{"compound": "oxygen interstitial near the heterointerface of an amorphous Al₂O₃ film on amorphous InGa₃Zn₂O₈", "system": "2.9 Å from interface 2 in a-Al₂O₃, bonded to 2 O for q = +2 and to 3 Al for q = -2, E_F at the VBM of a-InGa₃Zn₂O₈, relative to O₂ molecules", "method": "DFT-r2SCAN", "remark": "one site in one model; not checked against measurements", "defect formation energy in charge state +2 [eV]": 0.85, "defect formation energy in charge state +1 [eV]": 0.45, "defect formation energy in charge state 0 [eV]": 1.11, "defect formation energy in charge state -1 [eV]": 2.36, "defect formation energy in charge state -2 [eV]": 3.84}